Calculated properties

crystal & space group & system & functional & result \\
\hline
tetragonal Fe2B & I4/mcm & (101) surface, ending in Fe over B & DFT (r2SCAN) & Δz of surface Fe (positive away from the slab center) -0.05 Å \\
Pt4B & R-3m & (0001) surface, ending in 2 Pt over B & DFT (r2SCAN) & Δz of surface Pt (positive away from the slab center) 0.05 Å \\
Mg3Ir & P63cm & (10-10) surface, ending in Mg over MgIr, Mg and Mg3Ir & DFT (r2SCAN) & Δz of surface Mg (positive away from the slab center) -0.11 Å \\
C14H20CoCuN4O12 (-111) & P-1 & outermost layer H, subsurface H and O & r2SCAN+rVV10 & Δz of surface H (positive away from the slab center) 0.09 Å \\
Ba3Ta5O15 & P4/mbm & (100) surface, ending in TaO (out of TaO2) over O (out of TaO2), Ba, O, O, TaO, O, O, BaTaO, O, O, TaO, O, O, Ba and TaO2 & DFT (r2SCAN) & Δz of surface Ta (positive away from the slab center) -0.35 Å; Δz of surface O (positive away from the slab center) -0.07 Å \\
cerium gallium chloride (Ce3Ga4Cl) & I4/mcm & (101) slab, outermost layer a half layer of Cl, subsurface Ga & DFT (r2SCAN) & Δz of surface Cl (positive away from the slab center) 0.06 Å \\
scandium(III) selenide (103) & Fddd & outermost layer Sc2Se3, subsurface Sc2Se3 & DFT (r2SCAN) & Δz of surface Sc (positive away from the slab center) -0.17 Å \\
intermetallic Ti2Cu3 (001) & P4/nmm & outermost layer Cu, subsurface Ti, Cu, Cu and Ti & DFT (r2SCAN) & Δz of surface Cu (positive away from the slab center) 0.03 Å \\